Computed values

The vacancy–vacancy complex (V_O–V_O) in cubic O3Y2 (charge -1, spin 1/2, about C2 symmetry, nucleus: Y with 5 O at 2.28 to 2.31 Å, 3.96 Å from the atom with the most spin, mean of 2 alike) was studied in PBEsol on HSE06 geometries (remark: hardly checked against measurements for such a metal; the orbital term is left out, and may be large; the isotropic part lacks core polarization), where its isotropic ⁸⁹Y hyperfine coupling a equals -38.3 MHz and its axial ⁸⁹Y hyperfine coupling b (A∥ = a + 2b) equals -2.06 MHz.
Within rev-vdW-DF2, Ru(CO) adsorbed on Ru(0001) precovered with 9.8 CO per nm² (1.02 nm² cell) (remark: an adsorbed state may be short-lived) is found to have a shortest bond from adsorbate Ru to surface Ru of 2.36 Å, a shortest bond from adsorbate C to surface Ru of 2.07 Å, a Ru-C bond length within the adsorbate of 2.00 Å and a C-O bond length within the adsorbate of 1.18 Å.
Within GGA-PBEsol, wurtzite Al0.67Sc0.33N with Y on 8.33% of the cation sites ((0001) film at +1% biaxial strain, one quasi-random Al28Sc16Y4N48 cell) (remark: the same calculation in r2SCAN+rVV10 missed its lab check) is found to have an optical permittivity perpendicular to c of 5.71 and an optical permittivity along c of 6.01.
The etch step *AlF + HF(g) → *AlF-F + H (on 1 N) (HF splitting its H-F bond) on AlN(0001), with three F for every four top Al atoms (at a site with one N that starts bonded to Al at 1.91, Al at 1.91, Al at 1.91 and Al at 1.91 Å, 1.00 nm² cell) was studied in rev-vdW-DF2//r2SCAN+rVV10 (remark: not checked against measurements; the polar slab has an unscreened field), where its adsorption energy before reaction (negative if bound) equals -1.30 eV and its reaction energy (from the separated reactants to the product) equals -0.82 eV.